{"compound": "hexagonal Si3N4", "space_group": "P63/m, no. 176", "system": "cleavage along a (10-10) plane decorated with H interstitials, β-Si3N4 prototype, Γ_H = 9.06 nm⁻² or 2 per primitive cell of the fracture plane, cell charge q = 0, fracture through the 1.24 Å interlayer gap, two Si-terminated faces", "method": "PBEsol on rescaled r2SCAN geometries", "remark": "not checked against measurements; may be of another magnetic state; may depend on the slab's thickness", "change in the relaxed work of separation per H atom (its segregation energy from the crystal to the new surface, negative if it embrittles) [eV]": -1.63, "relative change in the relaxed work of separation (from the pure crystal's) [%]": -51.2, "relaxed work of separation (both faces together) [J/m²]": 2.24}